At the HSE06-D3(BJ)//r2SCAN+rVV10 level, the reaction Mg-O-H* + Zr(NMe2)4 → Mg-O-Zr(NMe2)3* + HNMe2 (next cycle's ligand exchange; following O-H* + MgCp2 → O-Mg(C5H5)* + CpH and then O-Mg(C5H5)* + H2O → O-Mg(OH)* + CpH; the grafted Mg is bonded to two O and one OH of the surface) on SiO2(101) (α-cristobalite, 4.9 single silanols/nm²) (in-plane supercell area of 1.63 nm²) (remark: not checked against measurements; the starting surface has a lower form) shows an energy of reaction ΔEr (reactants and products both separated) of -1.60 eV, a ΔE (separated reactants → adsorbed products, before desorption) of -2.82 eV and a gaseous product desorption energy of 1.22 eV.